Simulation summary

We ran DFT (r2SCAN) on a defect pair of the H interstitial and Mg replacing Zr in monoclinic ZrO<sub>2</sub> (P2<sub>1</sub>/c, no. 14) (in the q = -1 charge state) (remark: such values missed their lab check, which had only other elements) and found that its initial-state Zr 3d core-level binding energy shift relative to the pristine crystal for an atom 3.1 Å from the defect center is -0.10 eV, its initial-state Zr 3d core-level binding energy shift relative to the pristine crystal for an atom 3.3 Å from the defect center is -0.09 eV, its initial-state Zr 3d core-level binding energy shift relative to the pristine crystal for an atom 3.7 Å from the defect center is -0.33 eV and its initial-state Zr 3d core-level binding energy shift relative to the pristine crystal for an atom 3.9 Å from the defect center is -0.12 eV.